| Formula | System | Functional | Result |
|---|---|---|---|
| first intermediate in the aqueous cleavage of the Ta-O bond of TaO(OH)2-OTaO(OH)2 (a cluster model of Ta2O5) by F⁻ | 6 further explicit waters, etchant at 1 mol/L, a path on which the metal first binds the new group; at this point: with the bond whole and a new group other than water on the metal | B3LYP-D4/C-PCM | interatomic distance r(Ta-O) for the bond to the departing group 1.985 angstrom; length of the new Ta-F bond 1.996 angstrom; angle between the newly bound group and the leaving group at the reaction center 87 degrees |
| transition state 1 in the aqueous-phase Ta–O scission of the Ta2O5 model cluster TaO(OH)2-OTaO(OH)2 by NH3 | 3 further explicit waters, etchant at 1 mol/L, a path on which the metal first binds the new group; at this point: Ta-N forms and H transfer | B3LYP-D4/C-PCM | interatomic distance r(Ta-O) for the bond to the departing group 2.107 angstrom; magnitude of the imaginary frequency ν‡ 131 1/cm; forming Ta–N bond distance 3.085 angstrom; angle between the incoming and leaving groups at the reaction center 63 degrees |